At the HSE06 level, monoclinic AlSbSe4 (C2/m) shows a DOS within ~0.2 eV of EF of 0.291 states/eV per atom. At the PBEsol+D3(BJ) level, tetragonal BiCu2AgSe4 (I-42m) shows a DOS within ~0.2 eV of EF of 0.598 states/eV per atom. According to SevenNet-l3i5 (machine-learned potential), monoclinic SnVSe3Te (Cm) (remark: doubtful: it includes the strain energy of another functional's geometry) has a ΔHf of -0.4 eV atom⁻¹. According to PBEsol+DMFT, Co4Ag (R-3m) has a largest screened d-shell local moment in the paramagnetic phase of 0.963 μ_B, a maximum equal-time d-shell moment of 1.667 μ_B and a m*/m_band of 2.551. According to PET-OMat-S (machine-learned potential), orthorhombic GaZnLa (Ima2) has a θD from the mean sound velocity of 266.9 K. According to PBEsol, cubic Ir7Ti (Fm-3m) has an isotropic Poisson ratio (VRH) of 0.244, a polycrystalline longitudinal elastic wave velocity vl of 5.625 km s⁻¹, a transverse elastic wave velocity in the polycrystal of 3.272 km s⁻¹ and a θD from the mean sound velocity of 447.9 K. At the PBEsol+D3(BJ) level, orthorhombic Bi2Se3 (Pnma) (+0.75% biaxial strain in the (001) plane) shows a calculated band-gap energy of 0.9 eV. Experimentally, unstrained Bi2Se3 (rhombohedral, R-3m) has a band gap of 0.3 eV (single crystal). According to B3LYP, monoclinic Ti2ZrPb3O9 (Pm) (+2.4% uniaxial strain parallel to [001]) has a calculated band-gap energy of 3.8 eV. At the HSE06+D3(BJ) level, trigonal InSbSSe2 (P3m1) shows a conduction-band effective mass of 0.17 m_0. At the HSE06 level, monoclinic Zr2HfN3 (P21/m) shows an average volume per atom of 12 Å^3/atom. At the HSE06 level, trigonal Pt7Au2 (P-31m) shows a K0 of 242 GPa. At the LDA level, cubic SnGaPt6 (Fm-3m) (at a pressure of 12 GPa) shows a DOS within ~0.2 eV of EF of 0.467 states/eV per atom. According to rev-vdW-DF2, TiReSe4 (P2/m) has a mass density of 7.463 g/cc, a mean nearest-neighbour distance of 2.537 Å, a unit-cell parameter a of 5.836 Å, a b of 3.373 Å, a c-axis lattice parameter of 6.217 Å and a conventional-cell β of 90.31 degrees. At the PET-OMAD-S+D3(BJ) (machine-learned potential) level, trigonal Nb3TeI7 (P3m1) (+1.6% uniaxial strain parallel to [11-20]) shows a strain energy of 1.827 meV atom⁻¹ and a uniaxial stress (tension positive) of 1.225 GPa. According to PET-OMat-S (machine-learned potential), tetragonal AgKH3 (I4/mmm) (remark: without LO-TO splitting) has a top zone-centre optical mode of 1457 1/cm. According to r2SCAN, orthorhombic IrMo (Pnma) (remark: doubtful: two programs disagree under PBEsol) has a refractive index n (λ = 589 nm) of 4.633, an extinction coefficient κ (λ = 589 nm) of 3.580 and an extinction coefficient κ (λ = 193 nm) of 2.880. According to PBEsol, tetragonal PbCuAu2Se4 (I-42m) has a DOS within ~0.2 eV of EF of 0.588 states/eV per atom. At the r2SCAN level, rhombohedral Sn2NiAg5 (R3m) (cell parameters taken from Cu5NiSn2) shows a DOS within ~0.2 eV of EF of 0.248 states/eV per atom. According to r2SCAN-L, tetragonal bismuth oxytelluride (I4/mmm) (remark: doubtful: the gap is so narrow that the bands may be crossed or inverted) has a calculated band-gap energy of 0.1 eV. At the r2SCAN level, tetragonal Cr2Ta3 (I4/mmm) (+2.4% (001) biaxial strain) shows an average volume per atom of 16 Å^3/atom. According to r2SCAN, tetragonal Zn2PtMn (I4/mmm) (at a pressure of 3 GPa) has a C12 of 115.8 GPa, a C13 of 141.0 GPa, a C33 of 177.6 GPa, a C44 of 103.9 GPa, a highest spin moment of any atom of 3.884 μ_B and an isotropic Poisson ratio (VRH) of 0.323. According to SevenNet-0 (machine-learned potential), CsUF6 (R-3) has a C44 of 6.80 GPa, an isotropic Poisson ratio (VRH) of 0.252, a polycrystalline longitudinal elastic wave velocity vl of 2.524 km s⁻¹, a transverse elastic wave velocity in the polycrystal of 1.452 km s⁻¹ and a θD from the mean sound velocity of 174.3 K. At the r2SCAN level, MgCd2ZnTe4 (R3m) (-2.25% biaxial strain in the (0001) plane, other dimensions held) shows a conduction-band effective mass of 0.13 m_0. At the PBEsol level, orthorhombic AuAgPd2W2 (Imma) shows a DOS within ~0.4 eV of EF of 0.457 states/eV per atom. According to r2SCAN, hexagonal PbInSb (P63mc) ((0001)-plane biaxial strain: +3%, cell clamped out of plane) has a mean nearest-neighbour distance of 3.127 Å, a minimum first-shell coordination distance d_min of Sb of 3.106 Å and a longest Sb–X distance (X = first-shell neighbor) of 3.169 Å. At the HSE06 level, tetragonal InRb2H5 (P4/mmm) shows an average volume per atom of 20 Å^3/atom. According to PBEsol, monoclinic Al5AgIrY (C2/m) (-1% uniaxial strain parallel to [010]) has a DOS within ~0.4 eV of EF of 0.344 states/eV per atom, a strain energy of 0.642 meV atom⁻¹ and a uniaxial stress (tension positive) of -1.305 GPa. At the r2SCAN level, Yb4SiSe3 (Cmmm) (remark: doubtful: the average over energy may be far from the value at the Fermi level itself, and can even change the other way) shows a DOS within ~0.4 eV of EF of 6.288 states/eV per atom. At the PBEsol level, Hf2FePb (Cmcm) shows an average volume per atom of 19 Å^3/atom. At the PET-OMat-S (machine-learned potential) level, PdCo4 (I4/m) shows a C44 of 115.2 GPa, an isotropic Poisson ratio (VRH) of 0.298, a polycrystalline longitudinal elastic wave velocity vl of 5.305 km s⁻¹, a transverse elastic wave velocity in the polycrystal of 2.844 km s⁻¹ and a θD from the mean sound velocity of 414.6 K. According to r2SCAN, H-type lanthanum disilicate (+1.5% [010] uniaxial strain, lateral dimensions fixed) has a mean nearest-neighbour distance of 1.767 Å, a minimum first-shell coordination distance d_min of Si of 1.601 Å and a longest Si–X distance (X = first-shell neighbor) of 1.672 Å. At the r2SCAN level, ThSF2 (Pmmn) shows an average volume per atom of 16 Å^3/atom.